compound; symmetry; system; theory; remark; result
Mn₄ZnO₈; C2/m, no. 12; -; DFT-PBE; -; maximum site-projected spin moment 3.830 μ_B
Pb₆SeTe₅; P3̄m1, no. 164; +2% uniaxial strain parallel to [112̄0]; DFT-r2SCAN; -; mean atomic volume 34 Å^3/atom
MoVS₂Se₂; P3m1, no. 156; -; DFT (LDA); doubtful: it includes the strain energy of another functional's geometry; formation energy -0.9 eV/atom
AsNi₂SbO₆; R3m, no. 160; fixed AsMn₂SbO₆ cell; DFT-PBE; doubtful; "DOS near EF (about ±0.2 eV) 0.222 states/eV per atom; spin polarization around the Fermi energy -72.02 %; maximum site-projected spin moment 1.393 μ_B"
NbCoAl₂; P4/mmm, no. 123; -; DFT-PBEsol; -; formation energy -0.3 eV/atom
cubic SrHfO₃; Pm3̄m, no. 221; -; PET-OMAD-S+D3(BJ) (machine-learned potential); -; lowest ω_opt(Γ) (< 0 if imaginary) -45.45 cm-1
TaWTi2Si4; Pmm2; -1% biaxial strain in the (100) plane; DFT-PBEsol; -; calculated energy band gap 0.0 eV
Y₃AlN₄; Cmmm, no. 65; Imma ordering; DFT-PBEsol; -; formation energy -1.5 eV/atom